Simulation summary

With PBEsol, we obtain for Cs$_3$LuH$_3$Br$_3$ in R3m (at 1 GPa) a calculated VBM–CBM gap of 3.61 eV.
Calculations on CdSnP$_2$ (cadmium tin phosphide) in R3m (uniaxial [0001] strain of -0.75%) with PBEsol yield a cell volume per atom of 25.2 A^3/atom.
Calculations on GeSi$_2$N$_4$ in Pm (-1.5% (001) biaxial strain) with HSE06@PBE yield a calculated E$_g$^dir of 5.453 eV.
With PBEsol, we obtain for BiFeO$_3$ (BFO) in R3m a net magnetization of 0.61 Bohr magnetons per atom. Measurements on BiFeO3 (perovskite) find a saturation moment per atom of 0.01 μB (in a saturating field, 5 K, weak ferromagnetism of canted antiferromagnet, epitaxial film, SQUID magnetometry).
With r2SCAN+D3(BJ), we obtain for Ga$_2$SeS in P3m1 a density ρ of 4.527 g/cc, a mean nearest-neighbour distance of 2.391 angstrom, a lattice parameter along the a axis of 3.665 angstrom, a length of lattice vector c of 31.59 angstrom and an average Ga-site bond length (4 nearest neighbors) of 2.402 angstrom.
Calculations on GaAlSe$_3$ in Cm with MACE-MPA-0 (machine-learned potential) yield a Voigt–Reuss–Hill shear modulus of 19.50 GPa, an aggregate Young's modulus Y (VRH) of 51.92 GPa, a polycrystalline Poisson's ratio ν (Hill average) of 0.331, an aggregate compressional wave velocity V$_P$ of 4.013 km/s, a transverse sound velocity v$_t$ of the polycrystalline aggregate of 2.017 km/s and a θ$_D$ from elastic constants of 236.4 K.
Calculations on cubic BTO with PBEsol yield a calculated VBM–CBM gap of 1.66 eV. Experimentally, BaTiO3 (Pm-3m) has a band gap of 3.41 eV (thermal gap from high-temperature equilibrium conductivity (above 600 C), conductivity minimum vs PO2).
With r2SCAN+D3(BJ), we obtain for WAs$_2$ (tungsten diarsenide) in I4/mmm a lattice parameter along the a axis of 3.091 angstrom, a length of lattice vector c of 11.39 angstrom, a density ρ of 10.18 g/cc and a mean nearest-neighbour distance of 2.652 angstrom.
With PET-MAD-S 1.6 (machine-learned potential), we obtain for In2AuGaP4 in Pmm2 (-1.2% biaxial strain in the (100) plane) a cell volume per atom of 22.8 A^3/atom.
Calculations on Nb2InC in P63/mmc (on the lattice of Hf2InC) with optB88-vdW yield a density of states N(E) averaged over approximately E$_F$ ± 0.2 eV of 0.554 states/eV per atom.
With rev-vdW-DF2, we obtain for Ir$_2$Cu in I4/mcm (cell parameters taken from Al$_2$Cu) a density of states N(E) averaged over approximately E$_F$ ± 0.2 eV of 1.670 states/eV per atom.
Calculations on TiVSi$_4$ in P2/c (uniaxial [100] strain of +2%) with LDA yield a density of states N(E) averaged over approximately E$_F$ ± 0.4 eV of 0.382 states/eV per atom, an energy difference ΔE with respect to the unstrained lattice of 3.777 meV/atom and a uniaxial stress (tension positive) of 4.792 GPa.
Calculations on CeGdCuO$_4$ in Cmcm with PBEsol yield a net magnetization of 1.07 Bohr magnetons per atom.
Calculations on In$_2$Al$_4$N$_5$P in P3m1 (+1% (0001) biaxial strain) with LDA yield a calculated VBM–CBM gap of 0.00 eV.
With r2SCAN, we obtain for Nb$_3$W$_3$C$_2$N$_4$ in Cm (+2.25% (001) biaxial strain) a d$_{max}$ from N to its first coordination shell of 2.300 angstrom and a relative change in the (001) interplanar spacing of -1.359 %.
Calculations on 2H-aluminium phosphide with HSE06 yield a calculated E$_g$^dir of 3.171 eV. In the lab, AlP (F-43m) shows a smallest direct gap of 3.6 eV (298 K).
Calculations on calcite-type vanadium borate in R$\bar{3}$c ((0001) biaxial strain, ε$_∥$ = +1%, ε$_⊥$ = 0) with PBE yield a mean nearest-neighbour distance of 1.525 angstrom, a minimum first-shell coordination distance d$_{min}$ of B of 1.392 angstrom and a d$_{max}$ from B to its first coordination shell of 1.392 angstrom.
With PBEsol, we obtain for GeSiO$_4$ in P6$_3$mc a lattice parameter along the a axis of 5.436 angstrom, a length of lattice vector c of 8.873 angstrom, a density ρ of 2.409 g/cc and a mean nearest-neighbour distance of 1.628 angstrom.
Calculations on NbW2 in P-3m1 with r2SCAN yield a density of states N(E) averaged over approximately E$_F$ ± 0.2 eV of 0.411 states/eV per atom and an average v$_F$ of 8.277 10⁵ m/s.
With r2SCAN, we obtain for ZrSn$_3$O$_6$ in P4/mmm (remark: doubtful: it includes the strain energy of another functional's geometry) a heat of formation of -1.96 eV per atom.
Calculations on GeSnSTe in P4/mmm with PET-MAD-S 1.6 (machine-learned potential) yield a cell volume per atom of 26.5 A^3/atom.
Calculations on Ga$_3$Al$_3$As$_5$Sb in P3m1 (-1% (0001) biaxial strain) with PBEsol (remark: without LO-TO splitting) yield a maximum zone-center phonon frequency (no LO-TO splitting) of 373 cm^-1.
Calculations on ScTaB$_2$ in Pmn2$_1$ (uniaxial [010] strain of -0.75%) with AM05 yield a density of states N(E) averaged over approximately E$_F$ ± 0.2 eV of 0.509 states/eV per atom.
Calculations on Ti$_3$VAl$_2$C$_2$ in P3m1 with MACE-MPA-0 (machine-learned potential) yield a cell volume per atom of 13.3 A^3/atom.
Calculations on Ni$_2$GeSi in P2$_1$ with PBE yield an average Ni-site bond length (13 nearest neighbors) of 2.656 angstrom.
Calculations on CdZrCSe in P3m1 (+2% axial strain along [0001] at fixed cross-section) with PBE (remark: without LO-TO splitting) yield a maximum zone-center phonon frequency (no LO-TO splitting) of 728 cm^-1.
Calculations on ZnSnCSe in I2$_1$2$_1$2$_1$ with PBE+D3 (remark: without LO-TO splitting) yield a maximum zone-center phonon frequency (no LO-TO splitting) of 568 cm^-1.
With PBEsol+D3, we obtain for PbSi$_5$C$_6$ in P3m1 (remark: doubtful: the gap is so narrow that the bands may be crossed or inverted) a calculated E$_g$^dir of 1.263 eV.
With PET-OMAD-S (machine-learned potential), we obtain for Cu2PdSn in P21/m (+1% biaxial strain in the (001) plane) a cell volume per atom of 14.6 A^3/atom.
Calculations on Nb$_2$Zr$_2$N$_3$ in I4/mmm (uniaxial [110] strain of +1.2%) with PBE yield a mean ε$_{trans}$ of -0.341 %.
Calculations on Y$_2$InGaO$_6$ in P$\bar{6}$m2 (+2% axial strain along [11$\bar{2}$0] at fixed cross-section) with r2SCAN yield a calculated E$_g$^dir of 3.089 eV.
With PBEsol, we obtain for B$_7$N$_4$P$_3$ in R3m (-0.75% (0001) biaxial strain) a calculated VBM–CBM gap of 0.00 eV.